Computed values

AlIn2Se2S, 2D sheet by PET-OMAD-S (machine-learned potential) => mixing energy relative to isostructural In3Se2S and Al3Se2S sheets -3.897 meV atom⁻¹